Simulation summary

With r2SCAN, we obtain for Si at the Σ3 (112)[1-10] symmetric tilt grain boundary in fcc Rh (one solute atom per 0.71 nm²) (remark: this method missed its lab check) an impurity segregation energy from substitutional solution in bulk rhodium, energetically most favourable site (negative if bound) of -0.41 eV.